formula & case & functional & remark & ZPE correction to the sublimation energy [kJ mol⁻¹] \\
\hline
sublimation Ga2(C2H6NO)2(Et)4(s) → Ga2(C2H6NO)2(Et)4(g) (C2H6NO has SMILES NCC[O-]) & molecular crystal, space group P21/c, 2 formula units per primitive cell, hypothetical packing copied from the Al analogue & rev-vdW-DF2 & this method missed its lab check on differences between like compounds & -4.9 \\
sublimation of 2 mol of solid ZnBr$_{2}$ to 1 mol of gaseous Zn$_{2}$Br$_{4}$ & framework structure, space group I41/acd, 16 formula units per primitive cell & rev-vdW-DF2 & this method missed its lab check on differences between like compounds & -2.5 \\
the sublimation In2(C4H7O3)2(Me)4(s) → In2(C4H7O3)2(Me)4(g) (C4H7O3 has SMILES COC(=O)C(C)[O-]) & molecular crystal, space group P1, 1 formula unit per primitive cell & rev-vdW-DF2 & this method missed its lab check on differences between like compounds & -5.0 \\
solid Fe(C7H8BO2)(C5H5) (C7H8BO2 has SMILES c1cc[c-](B2OCCO2)c1) & molecular crystal, space group P212121, 4 formula units per primitive cell & rev-vdW-DF2 & this method missed its lab check on differences between like compounds & -4.2 \\